DFT results

formula & space group & case & functional & remark & E_form [eV/atom] \\
\hline
monoclinic NaAgCd2In2S6 & Pm & 1 + 1 superlattice & LAK & doubtful: it includes the strain energy of another functional's geometry & -0.93 \\